* Zn<sub>6</sub>SeS<sub>2</sub>Te<sub>3</sub> [P31m], gallium replacing zinc (next to 2 S, 1 Se and 1 Te), substituted fraction x = 1/18: DFT (PBEsol) lattice parameter a 7.097 Å, unit cell dimension c 6.674 Å, ⟨d⟩ from the doped site to its 4 NNs 2.599 Å, ΔV/V (per-atom volumes) 1.113 %
* Mg<sub>3</sub>B<sub>2</sub>S<sub>6</sub> [Pnnm]: DFT (PBE) lattice parameter a 5.652 Å, unit-cell edge length b 6.823 Å, unit cell dimension c 10.61 Å
* Ni<sub>3</sub>In<sub>2</sub>Bi<sub>2</sub> [C2/m]: DFT (PBE) lattice parameter a 12.57 Å, unit-cell edge length b 4.244 Å, unit cell dimension c 5.471 Å, crystallographic density D<sub>x</sub> 9.839 g/cc, mean distance to the closest neighbouring atom 2.705 Å, lattice angle β of the conventional cell 107.7 °
* Cu<sub>2</sub>HgSiSe<sub>4</sub> [I-4], aluminum replacing silicon, substituted fraction x = 1/4: DFT (PBE) lattice parameter a 5.722 Å, unit cell dimension c 11.54 Å, ⟨d⟩ from the doped site to its 4 NNs 2.430 Å, ΔV/V (per-atom volumes) 0.311 %
* HfWTi2O8 [Cmm2]: DFT (PBEsol) lattice parameter a 6.596 Å, unit-cell edge length b 6.706 Å, unit cell dimension c 6.040 Å
* Cu<sub>2</sub>O [Pn-3m], manganese replacing copper, substituted fraction x = 1/32: r2SCAN meta-GGA lattice parameter a 4.258 Å, ⟨d⟩ from the doped site to its 2 NNs 1.899 Å, ΔV/V (per-atom volumes) 0.740 %
* Ga2SeS, sheet: DFT (PBE) lattice parameter a 3.732 Å, unit-cell edge length b 19.36 Å, mean distance to the closest neighbouring atom 2.414 Å, thickness d from the bottommost to the topmost atom 4.959 Å, average distance between Ga and its 4 nearest neighbours 2.447 Å
* ZrTiN2 [Amm2]: r2SCAN meta-GGA lattice parameter a 4.441 Å, unit-cell edge length b 4.448 Å, unit cell dimension c 13.32 Å